Calculated properties

ωB97X-D3(BJ) run on gas-phase reaction Ti(CH3)Cl3 + H2O2 → Ti(OOH)Cl3 + CH4 finished: length of the newly formed H–C bond in the second product = 1.10 angstrom, Mayer bond order of the new H-C bond in the second product = 1.00